CeTi2O6 [P-31m], (11-20) surface, 10.1 Å film by DFT-HSE06 -> calculated electronic band gap 3.73 eV [expt.: bulk CeTi2O6 (C2/m): band gap = 2.7 eV]
Hf2Mn3Ge [P63/mmc], (10-10) surface, 12.8 Å film by DFT-HSE06 -> net spin moment 1.42 μB/atom
Mg2Cd4SSe5 [Pm] by DFT-HSE06 -> lattice parameter a 7.380 angstrom, lattice constant b 4.273 angstrom, length of lattice vector c 10.46 angstrom
Ag₈P [#139], neutral native P interstitial (Pᵢ), 27-atom cell, Ag-rich by PET-OMat-S (machine-learned potential) (remark: doubtful: the cell, or its vacuum, may be too small for this result) -> energy of formation -0.06 eV